Computed values

We ran DFT-r2SCAN on Pb_Cu in CuO (P42/mmc, No. 131) (Pb doping level: 12.5%) and found that its density of states within about 0.4 eV of the Fermi energy is 0.511 states/eV per atom.